{"compound": "layered lithium cobalt dioxide", "space_group": "R3̄m", "method": "r²SCAN+U", "lattice thermal conductivity in its worst direction at 300 K by the Boltzmann equation in r2SCAN [W/(m K)]": 8.40, "ratio of the best direction's lattice thermal conductivity to the worst's at 300 K by the Boltzmann equation in r2SCAN": 4.91, "mean width of the phonons, as a share of their frequency, in r2SCAN at 300 K [%]": 1.4, "lattice thermal conductivity in its best direction at 300 K by the Boltzmann equation in r2SCAN [W/(m K)]": 41.27, "free path beyond which half of the heat is carried at 300 K by the Boltzmann equation in r2SCAN [nm]": 29.4, "mean lattice thermal conductivity with one isotope of each element at 300 K by the Boltzmann equation in r2SCAN [W/(m K)]": 30.75}
{"compound": "Na2AgSb", "space_group": "Cmcm", "method": "r²SCAN+rVV10", "lattice thermal conductivity in its worst direction at 300 K by the Boltzmann equation in r2SCAN [W/(m K)]": 1.14, "share of the lattice thermal conductivity that is tunnelling between modes in r2SCAN with dispersion forces at 300 K [%]": 8, "mean width of the phonons, as a share of their frequency, in r2SCAN with dispersion forces at 300 K [%]": 3.8, "ratio of the best direction's lattice thermal conductivity to the worst's at 300 K by the Boltzmann equation in r2SCAN": 1.64, "free path beyond which half of the heat is carried at 300 K by the Boltzmann equation in r2SCAN [nm]": 20.7, "mean lattice thermal conductivity with one isotope of each element at 300 K by the Boltzmann equation in r2SCAN [W/(m K)]": 1.41}